Computed values

According to r2SCAN, SrPdZnGe2 (space group I-4m2, #119) has an a-axis lattice constant of 4.310 angstrom and a c of 10.64 angstrom.

According to PBEsol, a germanium-on-manganese substitution in MnGa4 (space group R-3m, #166) (1 in 6) has an a-axis lattice constant of 7.943 angstrom, a c of 4.798 angstrom, an average bond length at the dopant site (8 nearest neighbors) of 2.659 angstrom and a ΔV/V (per-atom volumes) of 3.571 %.